a-SiO2 with an OH site density of 4.1 sites/nm², reaction Mo(CO)6 → Mo(CO)5* + CO at a full inhibitor layer of butyl(dimethylamino)dimethylsilane (bound by SiMe2(nBu)(NMe2) + H* → SiC6H15* + C2H7N; 2.1 per nm²), less one molecule per cell,, 1.45 nm² supercell, gas pressure 10 Pa | transition-state theory on ωB97M-V//r²SCAN+rVV10 (remark: not checked against measurements; one patch of a glass that a learned potential made; the slab has a lower form; with estimated vibrations) | Arrhenius activation energy of the reaction from the adsorbed state at 250 °C 1.27 eV | log10 of the first-order rate constant for reaction of the adsorbed species, in s⁻¹, at 250 °C 0.0 | log10 of the reverse rate constant in s⁻¹ at 250 °C 7.1 | E_a,des of the gaseous product at 250 °C (Arrhenius) 0.13 eV | common logarithm of k_des in s⁻¹ for the volatile product at 250 °C 12.3 | log10 of the reaction probability at 250 °C -11.7